At the rev-vdW-DF2 level, CH$_3$C(O)CC(CH$_3$)O* + O* → CH$_3$C(O)CC(CH$_2$)O* + OH* on Mo(110) (remark: not checked against measurements) shows a reaction energy for separately adsorbed reactants and products of 0.92 eV.
According to RPBE//rev-vdW-DF2, Ru(CO)$_2$* dissociation into Ru(CO)* and CO* on Ru(10$\bar{1}$1) (remark: this method puts whole depositions too far uphill) has a reaction energy for separately adsorbed reactants and products of -0.16 eV.
At the rev-vdW-DF2 level, I atom transfer from adsorbed SiBr$_2$I$_2$ to the Si-terminated C54-TiSi$_2$(111) surface, leaving SiBr$_2$I* (remark: not checked against measurements) shows a reaction energy for separately adsorbed reactants and products of -1.24 eV.
According to rev-vdW-DF2, the surface reaction SiF* + H* → HF* + Si* on the Co/Si-terminated CoSi(100) surface (remark: not checked against measurements) has a reaction energy for separately adsorbed reactants and products of 1.18 eV.
According to rev-vdW-DF2, the reaction Ir(PF3)* → Ir* + PF3* on Ir(111) (remark: this method puts whole depositions too far uphill) has a reaction energy for separately adsorbed reactants and products of -0.04 eV.
According to r2SCAN+rVV10, the reaction O-H* + AlCl3 → O-AlCl2* + HCl at a full inhibitor layer of (dimethylamino)trimethylsilane (bound by SiMe3(NMe2) + H* → SiC3H9* + C2H7N; 0.7 per nm²) on methylated amorphous SiO$_2$ as a model for SiOCH, with 2.8 Si–CH$_3$ nm⁻² and 1.4 OH nm⁻² (cell footprint 1.45 nm²) (remark: not checked against measurements; one patch of a glass that a learned potential made; the slab may have a lower form) has an energy of the separated products relative to the separated reactants of 0.56 eV.
At the r2SCAN+rVV10//rev-vdW-DF2 level, the reaction cyclo[C(CF3)CHC(CF3)OSiHO]* → SiHOC(CF3)(CHC(CF3)(O))* on Rh(111) (remark: not checked against measurements; the slab's lower magnetic state isn't used) shows a reaction energy for separately adsorbed reactants and products of 0.40 eV.
At the rev-vdW-DF2//r2SCAN+rVV10 level, the etch step (*Si)SiCl3 + HCl(g) → *SiH + SiCl4(g) (HCl breaking the last Si-Si back bond; once the site has reacted with 2 HCl) on Si(111) with every top Si atom bearing a single H (simulation cell with a 1.15 nm² cross-section parallel to the surface) (remark: not checked against measurements; other bonds change too) shows an energy change from the separated reactants to the products as adsorbed, desorption not included of -0.77 eV.